Simulation summary

crystal & case & method & remark & energy relative to the bulk rutile (P42/mnm) phase [meV per cation] & energy of the crystal that it was cut from relative to the bulk rutile (P42/mnm) phase [meV per cation] \\
\hline
a free-standing (001) film of 5 cation layers cut from anatase (I41/amd) TiO2 & bare & r2SCAN on r2SCAN+rVV10 geometries & not checked against measurements; these methods wrongly put other TiO2 phases below rutile & 375.8 & -42.5 \\